## Ag<sub>2</sub>MnSiO<sub>4</sub> (P-3m1, #164), with +3% equibiaxial strain parallel to (0001) in the ordered crystal's frame
DFT-LDA results
near-Fermi-level density of states (DOS, window half-width ≈ 0.4 eV): 0.231 states/eV per atom
spin polarisation near the Fermi level: -53.39 %
maximum site-projected spin moment: 2.567 Bohr magnetons

## RhPt<sub>2</sub> (P-3m1, #164), +1.5% biaxial epitaxial strain on (0001), i.e. {111} referred to the cubic parent cell
DFT-LDA results
near-Fermi-level density of states (DOS, window half-width ≈ 0.4 eV): 1.562 states/eV per atom

## NbMoS4 (P-6m2), under +3% of biaxial strain in the (0001) plane
WC results
remark: doubtful
near-Fermi-level density of states (DOS, window half-width ≈ 0.4 eV): 0.377 states/eV per atom

## RuCo<sub>2</sub>NiSi<sub>8</sub> (P4/mmm, #123), Ga substitutional on Co (Ga<sub>Co</sub>), 1 of 4 replaced
GGA-PBE results
near-Fermi-level density of states (DOS, window half-width ≈ 0.4 eV): 0.273 states/eV per atom

## Hf2Zr2TiN5 (C2/m), neutral N vacancy (next to 2 Hf, 1 Ti and 3 Zr), 30-atom cell
r²SCAN results
near-Fermi-level density of states (DOS, window half-width ≈ 0.4 eV): 0.369 states/eV per atom

## PtNiAl<sub>2</sub> (I4/mmm, #139)
AM05 results
near-Fermi-level density of states (DOS, window half-width ≈ 0.4 eV): 0.411 states/eV per atom

## Nb<sub>2</sub>CSn MAX phase (P6<sub>3</sub>/mmc, #194), Sb substitutional on Sn (Sb<sub>Sn</sub>), Sb doping level: 25%
r²SCAN results
near-Fermi-level density of states (DOS, window half-width ≈ 0.4 eV): 0.469 states/eV per atom

## ZrTa<sub>4</sub>C<sub>5</sub> (C2/m, #12)
GGA-PBE results
near-Fermi-level density of states (DOS, window half-width ≈ 0.4 eV): 0.298 states/eV per atom

## Al6AgAu (P4/mmm)
GGA-PBE results
near-Fermi-level density of states (DOS, window half-width ≈ 0.4 eV): 0.408 states/eV per atom
mixing energy relative to Al<sub>3</sub>Ag and Al<sub>3</sub>Au in the Pm-3m structure: 1.047 meV atom⁻¹

## HfTaSe4, Cl substituting for Se (next to 1 Hf and 2 Ta) in a sheet, 4.17% Cl
GGA-PBEsol results
near-Fermi-level density of states (DOS, window half-width ≈ 0.4 eV): 0.297 states/eV per atom

## Be<sub>3</sub>CuO<sub>4</sub> (Amm2, #38)
GGA-PBE results
near-Fermi-level density of states (DOS, window half-width ≈ 0.4 eV): 0.270 states/eV per atom
spin polarisation near the Fermi level: -58.28 %
maximum site-projected spin moment: 0.572 Bohr magnetons

## YCoGa<sub>5</sub> (P4/mmm, #123)
GGA-PBE results
near-Fermi-level density of states (DOS, window half-width ≈ 0.4 eV): 0.352 states/eV per atom

## TiRuV<sub>2</sub>O<sub>6</sub> (R3, #146)
GGA-PBE results
near-Fermi-level density of states (DOS, window half-width ≈ 0.4 eV): 0.503 states/eV per atom
spin polarisation near the Fermi level: 70.66 %
maximum site-projected spin moment: 1.391 Bohr magnetons

## MnP-type platinum silicide, Ag substitutional on Pt (Ag<sub>Pt</sub>), Ag doping level: 12.5%
GGA-PBE results
near-Fermi-level density of states (DOS, window half-width ≈ 0.4 eV): 0.290 states/eV per atom

## Ti<sub>3</sub>HfCN<sub>3</sub> (P4/mmm, #123)
GGA-PBE results
near-Fermi-level density of states (DOS, window half-width ≈ 0.4 eV): 0.395 states/eV per atom

## Si2CGe (P3m1), neutral Ge-on-Si antisite (3-fold site), 36-atom cell
GFN1-xTB (tight binding) results
near-Fermi-level density of states (DOS, window half-width ≈ 0.4 eV): 0.157 states/eV per atom

## LaSb2 (Cmce), neutral La vacancy, 24-atom cell
r²SCAN results
remark: doubtful
near-Fermi-level density of states (DOS, window half-width ≈ 0.4 eV): 0.435 states/eV per atom

## Nb<sub>2</sub>Ru<sub>3</sub>Co<sub>3</sub> (P-4m2, #115)
r²SCAN results
near-Fermi-level density of states (DOS, window half-width ≈ 0.4 eV): 1.006 states/eV per atom

## InLiO (P4/mmm, #123), F substitutional on O (F<sub>O</sub>), 1 of 8 replaced
GGA-PBEsol results
near-Fermi-level density of states (DOS, window half-width ≈ 0.4 eV): 0.137 states/eV per atom

## TaWS<sub>3</sub>Te (P3m1, #156)
r2SCAN+rVV10 results
remark: doubtful
near-Fermi-level density of states (DOS, window half-width ≈ 0.4 eV): 0.367 states/eV per atom

## GeCSi<sub>6</sub> (R3, #146), Ga substitutional on Ge (Ga<sub>Ge</sub>), 1 of 4 replaced
GFN1-xTB (tight binding) results
near-Fermi-level density of states (DOS, window half-width ≈ 0.4 eV): 0.303 states/eV per atom

## ordered NbS<sub>0.5</sub>Se<sub>1.5</sub> (P3m1, #156)
PBE+D3(BJ) results
remark: doubtful
near-Fermi-level density of states (DOS, window half-width ≈ 0.4 eV): 0.703 states/eV per atom

## gold
rev-vdW-DF2 results
near-Fermi-level density of states (DOS, window half-width ≈ 0.4 eV): 0.319 states/eV per atom

## Al<sub>4</sub>HfZrC<sub>5</sub> (R3m, #160), neutral Al vacancy defect (Vac<sub>Al</sub>) (site 1 of 4), 33-atom host supercell
TPSS results
remark: doubtful
near-Fermi-level density of states (DOS, window half-width ≈ 0.4 eV): 0.285 states/eV per atom

## Ti3CN2 (P-3m1)
GGA-PBE results
near-Fermi-level density of states (DOS, window half-width ≈ 0.4 eV): 0.377 states/eV per atom

## PtTe (R-3m, #166), Br substitutional on Te (Br<sub>Te</sub>), doped at 1 in 14, biaxially strained by +1% in the (0001) plane
GGA-PBEsol results
near-Fermi-level density of states (DOS, window half-width ≈ 0.4 eV): 0.448 states/eV per atom

## ZrMoN2 (P-6m2), O substituting for N, 1 in 18
GGA-PBE results
near-Fermi-level density of states (DOS, window half-width ≈ 0.4 eV): 0.522 states/eV per atom

## WSiC<sub>2</sub> (R3m, #160), neutral C vacancy defect (Vac<sub>C</sub>) (3-fold site), 28-atom host supercell
r²SCAN results
near-Fermi-level density of states (DOS, window half-width ≈ 0.4 eV): 0.296 states/eV per atom

## NiAs-type chromium monotelluride (P6<sub>3</sub>/mmc, #194)
GGA-PBEsol results
near-Fermi-level density of states (DOS, window half-width ≈ 0.4 eV): 0.524 states/eV per atom
spin polarisation near the Fermi level: 55.03 %
maximum site-projected spin moment: 3.995 Bohr magnetons
lab value: ordered moment = 2.45 μB (NiAs type, for Cr)

## fluorite-type lutetium dihydride (Fm-3m, #225)
TPSS results
near-Fermi-level density of states (DOS, window half-width ≈ 0.4 eV): 0.191 states/eV per atom

## Zr4CN3 (Pmmm), neutral N vacancy (site 1 of 2), 32-atom cell
DFT-LDA results
near-Fermi-level density of states (DOS, window half-width ≈ 0.4 eV): 0.321 states/eV per atom

## Mn3Pd3SiGe2 (P-62m)
r²SCAN results
near-Fermi-level density of states (DOS, window half-width ≈ 0.4 eV): 0.402 states/eV per atom
spin polarisation near the Fermi level: -20.13 %
maximum site-projected spin moment: 3.865 Bohr magnetons